With a learned potential, we obtain for Y2TlAs in P63/mmc a relative energy of the lowest competing CSP structure (this crystal = 0, both MLIP-relaxed) of -34 meV/atom.